* Hf₃Cr₂C₂N₃ in R3m, No. 160: MS-B86bl magnetic moment 0.40 μB/atom
* CdCoF₅ in Immm, No. 71, alternating spin-up and spin-down (001) planes: r2SCAN magnetic moment 0.00 μB/atom